ordered CuSe0.5Te0.5 (Pmm2), 2D form, 1 ML by LDA (remark: doubtful) => vacuum work function 5.4 eV
InGaSSe (R3m) by r²SCAN+D3(BJ) => formation energy -0.7 eV/atom
HfZrPtS6, V_{Hf}⁰ defect in a sheet, supercell of 36 atoms by HSE06@PBE => E_vac − E_VBM 7.0 eV
ReO3-type WO3, Ta_{W} defect, 11.1% Ta-doped by PBEsol => lattice constant a 3.807 Å, average bond length at the dopant site (6 nearest neighbors) 1.952 Å, relative variation of the volume per atom 1.026 %
Ga2NAs (R3m) by PBE => formation energy 0.1 eV/atom
TaRuNiAl (110) (P4mm), film 10.7 angstroms in thickness by PBE => vacuum work function 4.5 eV
SeS (P4/mmm) by LDA => B0 93 GPa
Mo3CrN4 (P-6m2), (11-20) surface, 7.0 Å film by r2SCAN (remark: doubtful) => electronic density of states near the Fermi level (within about 0.2 eV) 0.487 states/eV per atom
Li2CdPb (Fm-3m), Mg_{Cd} defect, 1-in-8 replacement by PET-OMat-S (machine-learned potential) => substitution energy 0.0 eV
Rb2SiBrI5 (I4mm), (100) surface, 15.8 Å film by PBE => electron affinity (EA) 5.0 eV
InGaNAs (R3m) by LDA => formation energy 0.1 eV/atom
YScAl4N6 (Cm) by PBE => reciprocal of the direction-averaged inverse hole effective mass 1.454 mₑ